Calculations on Zr2AlN MAX phase (10-10) with PBEsol yield a specific surface energy of 1.7 J/m².